First-principles data

According to HSE06 ΔSCF on r2SCAN geometries, a Zn atom (neighbours O at 1.91, 1.96, 1.97 and 2.17 Å; nearest metal Zn at 3.02 Å; 2.62 Å from the defect) at interstitial H (charge +1; as a hydroxyl; nearest metals Zn at 2.4 Å, In at 2.6 Å, Zn at 2.6 Å, Zn at 2.8 Å and In at 2.9 Å) in low-density amorphous InGaZnO4 (5.24 g/cm³) (remark: not checked against measurements; a learned potential made the glass; without the cell's charged background, about 0.2 eV higher per unit of positive charge) has a Zn 2p XPS binding energy shift vs. the mean over Zn atoms in the defect-free film of 0.42 eV.